Simulation summary

At the SevenNet-l3i5 (machine-learned potential) level, HgMnPd intermetallic (space group P4/nmm, #129) (remark: not the ground state; doubtful: it relaxed to a cell whose proportions differ from the given one's by over 8%) shows a bulk elastic modulus of 181 GPa.